Simulation summary

| Crystal | Space group | Case | Functional | Remark | Result |
|---|---|---|---|---|---|
| ScAgP2Se6 | P-31c | 2D form, 1L | r2SCAN+D3(BJ) | - | electron affinity 4.00 eV |
| (110) Sr2CaIn2As4 surface | C2/m | 8.1 Å thin film | HISS | - | ionization energy 4.60 eV |
| (101) Hf5Rh4Zn surface | P4/mmm | 12.9 Å thin film | HSE06 hybrid DFT | - | density of states within about 0.2 eV of the Fermi level 0.540 states/eV per atom |
| wurtzite InN | P63mc | F substituting for N, 1 in 18 | r2SCAN meta-GGA | - | calculated gap between filled and empty levels 0.000 eV |
| (100) ZrPS surface | P4/nmm | 5.3 Å thin film | r2SCAN meta-GGA | - | density of states within about 0.2 eV of the Fermi level 0.329 states/eV per atom |
| (11-20) Co2NiCu3 surface | P3m1 | 6.2 Å thin film | HSE06 hybrid DFT | - | net magnetic moment 0.79 μB/atom |
| Y3PdZn3Si2 | P31m | neutral Zn-on-Si antisite, relative to the pure elements, supercell of 27 atoms | MS-PBEl | doubtful: it includes the strain energy of another functional's geometry | formation energy 0.89 eV |
| TaCuZn2 | P4mm | - | r2SCAN meta-GGA | - | density of states within about 0.2 eV of the Fermi level 0.378 states/eV per atom; mean Fermi velocity 6.869 10⁵ m/s |